Simulation summary

## Pb3Sn3SSe5 [P3m1], substitutional In impurity at the Sn site (site 2 of 3), 1-in-12 replacement
r²SCAN+rVV10+SOC results
remark: doubtful
substitution energy E_sub: 0.1 eV

## ScAgTiS4 [Imma], Sb substituting for Ti, 1 in 4
LDA results
remark: doubtful: it includes the strain energy of another functional's geometry
substitution energy E_sub: 3.4 eV

## NbVCu2Ge4 [P4mm], substitutional Ta impurity at the vanadium site, 1-in-4 replacement
r²SCAN+rVV10+SOC results
remark: doubtful: it includes the strain energy of another functional's geometry
substitution energy E_sub: -0.2 eV

## Pt5GaAs [P4/mmm], substitutional Sn impurity at the As site, 1-in-4 replacement
r²SCAN+D3(BJ)-ATM results
substitution energy E_sub: 0.1 eV